Computed values

Hf2CSn MAX phase [P63/mmc], Y substituting for Hf, 25% Y
functional: r2SCAN+rVV10
density of states within about 0.4 eV of the Fermi level: 0.324 states/eV per atom

In3Al3N4P2 [P3m1], Ge dopant on an Al site (Ge_Al) (next to 3 N), 16.7% Ge-doped
functional: LAK
density of states within about 0.4 eV of the Fermi level: 0.088 states/eV per atom

Si2CN4 [Aea2], neutral Si vacancy defect (Vac_Si), calculated in a cell of 28 atoms
functional: PBE
mean outward shift of the defect site's first shell of neighbours: 0.217 Å
largest shift of a host atom: 1.127 Å

WMoSi4 [Cmme]
functional: PBEsol
lattice constant a: 4.526 Å
lattice constant b: 7.827 Å
lattice constant c: 9.056 Å
density: 8.120 g/cm³
mean distance to the nearest neighbour: 2.591 Å
shortest distance between two atoms: 2.583 Å